DFT results

Q: What does r²SCAN+rVV10 give for MoO2Cl2 adsorbed on a full inhibitor layer of 1,2-ethanedithiol (bound by ethanedithiol → C2H5S2* + ½ H2; 3.4 per nm²), less one molecule per cell, on clean (100)-oriented TiN surface (1.78 nm² periodic slab model) (remark: not checked against measurements; the reference layer relaxed to a lower form)?
A: The energy of molecular adsorption, with negative values meaning bound is -3.37 eV.

Task: estimate the HSE06-D3(BJ)//r²SCAN+rVV10 result for H2 adsorbed on amorphous Si3N4 with 4.3 NH2 and 4.3 NH per nm², carrying the product of N-H* + Ru(EtCp)(NC4H4) → N-Ru(EtCp)* + pyrrole (1.16 nm² periodic slab model) (remark: not checked against measurements; one patch of a glass that a learned potential made; the precursor's own reaction is doubtful; the slab has a lower form).
Answer: energy of molecular adsorption, with negative values meaning bound -0.13 eV

Q: What does rev-vdW-DF2//r²SCAN+rVV10 give for MoF6 adsorbed on hydroxylated (0001) face of hexagonal La$_{2}$O$_{3}$ at an areal OH density of 10.0 nm⁻² (1.20 nm² periodic slab model) (remark: not checked against measurements; includes a surface proton's move; the slab has a lower form; the surface has many forms, and lower ones may exist)?
A: The energy of molecular adsorption, with negative values meaning bound is -3.10 eV.

Task: estimate the optB88-vdW//r²SCAN+rVV10 result for ethanol adsorbed on bare cubic TaN(100), distorted (1.54 nm² periodic slab model) (remark: not checked against measurements; a structure isn't fully relaxed; its electronic state is in doubt; the ideal slab's distortion is peculiar to this cell).
Answer: energy of molecular adsorption, with negative values meaning bound -1.18 eV

Task: estimate the RPBE//r²SCAN+rVV10 result for H2 adsorbed on a full inhibitor layer of 1,3-dimethylimidazol-2-ylidene (bound by IMe → C5H7N2* + ½ H2; 3.4 per nm²) on bare W(110) surface (1.48 nm² periodic slab model) (remark: r2SCAN+rVV10 missed its lab check on layers' densities and losses).
Answer: energy of molecular adsorption, with negative values meaning bound 0.01 eV

Q: What does optB88-vdW//r²SCAN+rVV10 give for H2 adsorbed on a full inhibitor layer of 1-octanethiol (bound by OctSH + OH* → C8H17S* + H2O; 4.5 per nm²) on amorphous Al$_{2}$O$_{3}$ surface with an OH density of 7.2 nm⁻² (1.11 nm² periodic slab model) (remark: r2SCAN+rVV10 missed its lab check on layers' densities and losses; one patch of a glass that a learned potential made; the slab has a lower form)?
A: The energy of molecular adsorption, with negative values meaning bound is -0.08 eV.

Task: estimate the optB88-vdW//r²SCAN+rVV10 result for tricarbonyl(trimethylenemethane)ruthenium adsorbed on a full inhibitor layer of aniline (bound by aniline + OH* → C6H6N* + H2O; 4.3 per nm²) on amorphous InGaZnO$_{4}$ surface with an OH density of 6.9 nm⁻² (1.16 nm² periodic slab model) (remark: not checked against measurements; one patch of a glass that a learned potential made; the slab has a lower form).
Answer: energy of molecular adsorption, with negative values meaning bound -0.73 eV

Task: estimate the optB88-vdW//r²SCAN+rVV10 result for dicobalt hexacarbonyl tert-butylacetylene adsorbed on a full inhibitor layer of (dimethylamino)trimethylsilane (bound by SiMe3(NMe2) + H* → SiC3H9* + C2H7N; 2.8 per nm²) on amorphous SiO$_{2}$ surface with an OH density of 4.1 nm⁻² (1.45 nm² periodic slab model) (remark: not checked against measurements; one patch of a glass that a learned potential made; the slab has a lower form).
Answer: energy of molecular adsorption, with negative values meaning bound -0.91 eV

Q: What does r²SCAN+rVV10 give for Mo(C6H6)2 adsorbed on amorphous TiO$_{2}$ surface with an OH density of 4.1 nm⁻² (1.46 nm² periodic slab model) (remark: not checked against measurements; a structure isn't fully relaxed; an electron probably moves on adsorption; one patch of a glass that a learned potential made; the adsorbed molecule is an ion)?
A: The energy of molecular adsorption, with negative values meaning bound is -1.31 eV.

Q: What does optB88-vdW//r²SCAN+rVV10 give for HfCl4 adsorbed on a full inhibitor layer of 1-hexyne (bound by BuCCH + OH* → C6H9* + H2O; 5.0 per nm²) on amorphous HfO$_{2}$ surface with an OH density of 6.7 nm⁻² (1.19 nm² periodic slab model) (remark: not checked against measurements; one patch of a glass that a learned potential made)?
A: The energy of molecular adsorption, with negative values meaning bound is -0.63 eV.

Task: estimate the r²SCAN+rVV10 result for HfI4 adsorbed on a full inhibitor layer of butylphosphonic acid (bound by BuPO3H2 → PC4H10O3* + ½ H2; 5.4 per nm²), less one molecule per cell, on bare Cu(111) surface (1.48 nm² periodic slab model) (remark: not checked against measurements; the reference layer relaxed to a lower form).
Answer: energy of molecular adsorption, with negative values meaning bound -0.40 eV

Task: estimate the r²SCAN+rVV10 result for H2O adsorbed on a full inhibitor layer of 2,2,6,6-tetramethyl-3,5-heptanedione (enol) (bound by Hthd → C11H19O2* + ½ H2; 1.9 per nm²) on bare Ru(0001) surface (1.57 nm² periodic slab model) (remark: this method missed its lab check on layers' densities and losses; the reference surface relaxed to a lower form).
Answer: energy of molecular adsorption, with negative values meaning bound -1.38 eV

Task: estimate the ωB97M-V//r²SCAN+rVV10 result for HfCl4 adsorbed on a full inhibitor layer of (dimethylamino)trimethylsilane (bound by SiMe3(NMe2) + H* → SiC3H9* + C2H7N; 2.8 per nm²), less one molecule per cell, on hydroxylated wurtzite ZnO(0001) (5.6 bridging OH/nm²) (1.44 nm² periodic slab model) (remark: not checked against measurements; includes a rearrangement of the surface; the polar slab has an unscreened field).
Answer: energy of molecular adsorption, with negative values meaning bound -3.76 eV

Q: What does rev-vdW-DF2//r²SCAN+rVV10 give for tetrakis(dimethylamido)hafnium adsorbed on a full inhibitor layer of acetic acid (bound by AcOH → C2H3O2* + H*; 3.2 per nm²), less one molecule per cell, on bare C54-TiSi2(001) (1.57 nm² cell) (remark: not checked against measurements; the slab has a lower form)?
A: The energy of molecular adsorption, with negative values meaning bound is -1.96 eV.

Task: estimate the optB88-vdW//r²SCAN+rVV10 result for tetrakis(dimethylamido)hafnium adsorbed on a full inhibitor layer of acetylacetone (enol) (bound by Hacac + OH* → C5H7O2* + H2O; 3.0 per nm²), less one molecule per cell, on hydroxylated ($\bar{1}$11) surface of monoclinic ZrO$_{2}$, with 4.5 bridging OH groups per nm² (1.33 nm² periodic slab model) (remark: not checked against measurements; the reference layer relaxed to a lower form).
Answer: energy of molecular adsorption, with negative values meaning bound -1.28 eV

Q: What does optB88-vdW//r²SCAN+rVV10 give for HfCl4 adsorbed on a full inhibitor layer of bis(dimethylamino)dimethylsilane (bound by SiMe2(NMe2)2 + H* → SiC4H12N* + C2H7N; 2.0 per nm²) on amorphous MoO3 with 4.1 OH per nm² (a model of molybdenum's native oxide) (1.46 nm² cell) (remark: not checked against measurements; one patch of a glass that a learned potential made)?
A: The energy of molecular adsorption, with negative values meaning bound is -1.20 eV.

Task: estimate the r²SCAN+rVV10 result for Si2H6 adsorbed on H/Ge(100)-(2×1) at one H per dimer atom (1.28 nm² periodic slab model) (remark: not checked against measurements).
Answer: energy of molecular adsorption, with negative values meaning bound -0.37 eV

Task: estimate the optB88-vdW//r²SCAN+rVV10 result for tricarbonyl(trimethylenemethane)ruthenium adsorbed on a full inhibitor layer of butanethiol (bound by BuSH → C4H9S* + ½ H2; 5.0 per nm²), less one molecule per cell, on (110) face of molybdenum with a half monolayer of atomic oxygen adsorbed in threefold hollow positions (2×1 periodicity) (1.82 nm² periodic slab model) (remark: not checked against measurements; the reference layer relaxed to a lower form).
Answer: energy of molecular adsorption, with negative values meaning bound -0.63 eV

Q: What does r²SCAN+rVV10 give for tetrakis(dimethylamido)molybdenum adsorbed on disordered RuO$_{2}$/Ru(0001) with 3.8 OH nm⁻², a stand-in for ruthenium's native oxide (1.57 nm² periodic slab model) (remark: not checked against measurements; includes a change of the surface's moments; includes a rearrangement of the surface; one patch of a glass that a learned potential made)?
A: The energy of molecular adsorption, with negative values meaning bound is -3.82 eV.

Task: estimate the r²SCAN+rVV10 result for H2O adsorbed on a full inhibitor layer of (dimethylamino)trimethylsilane (bound by SiMe3(NMe2) → SiC5H14N* + ½ H2; 2.0 per nm²) on bare Co(0001) surface (1.47 nm² periodic slab model) (remark: this method missed its lab check on layers' densities and losses).
Answer: energy of molecular adsorption, with negative values meaning bound -0.48 eV

Q: What does r²SCAN+rVV10 give for bis(acetylacetonato)dicarbonylruthenium adsorbed on Si(100)-(2×1), with one H on each dimer atom (2.36 nm² cell) (remark: not checked against measurements)?
A: The energy of molecular adsorption, with negative values meaning bound is -0.58 eV.

Q: What does r²SCAN+rVV10 give for bis(acetylacetonato)dicarbonylruthenium adsorbed on bare Pt(111) surface (1.67 nm² periodic slab model) (remark: the adsorbed molecule has a nearly broken bond)?
A: The energy of molecular adsorption, with negative values meaning bound is -3.09 eV.

Task: estimate the optB88-vdW//r²SCAN+rVV10 result for HfCl4 adsorbed on a full inhibitor layer of butanethiol (bound by BuSH → C4H9S* + ½ H2; 5.7 per nm²) on bare Ir(111) (1.59 nm² cell) (remark: not checked against measurements).
Answer: energy of molecular adsorption, with negative values meaning bound -0.39 eV

Q: What does rev-vdW-DF2//r²SCAN+rVV10 give for H2 adsorbed on a full inhibitor layer of ethanol (bound by EtOH + OH* → C2H5O* + H2O; 3.4 per nm²) on W native oxide, modeled as a-WO$_{3}$ with 4.1 OH/nm² (1.46 nm² periodic slab model) (remark: r2SCAN+rVV10 missed its lab check on layers' densities and losses; one patch of a glass that a learned potential made)?
A: The energy of molecular adsorption, with negative values meaning bound is -0.10 eV.

Q: What does rev-vdW-DF2//r²SCAN+rVV10 give for MoCl5 adsorbed on a full inhibitor layer of aniline (bound by aniline → C6H6N* + H*; 3.6 per nm²) on clean CoSi$_{2}$(111) terminated by a Si-Co-Si trilayer (1.10 nm² periodic slab model) (remark: not checked against measurements; the adsorbed precursor is ionized, so this holds only at about one per cell)?
A: The energy of molecular adsorption, with negative values meaning bound is -0.98 eV.

Q: What does HSE06-D3(BJ)//r²SCAN+rVV10 give for tricarbonyl(trimethylenemethane)ruthenium adsorbed on a full inhibitor layer of butanethiol (bound by BuSH + OH* → C4H9S* + H2O; 5.7 per nm²) on wurtzite-type CoO(0001) surface with a bridging OH coverage of 5.7 nm⁻² (model of the native oxide of Co) (1.40 nm² periodic slab model) (remark: not checked against measurements)?
A: The energy of molecular adsorption, with negative values meaning bound is -0.34 eV.

Task: estimate the HSE06-D3(BJ)//r²SCAN+rVV10 result for MoO2Cl2 adsorbed on a full inhibitor layer of acetylacetone (enol) (bound by Hacac + OH* → C5H7O2* + H2O; 3.1 per nm²) on amorphous Ta2O5 with 4.7 OH per nm² (1.27 nm² cell) (remark: not checked against measurements; one patch of a glass that a learned potential made; the adsorbed precursor has a lower state, perhaps behind a barrier; the slab has a lower form).
Answer: energy of molecular adsorption, with negative values meaning bound -1.13 eV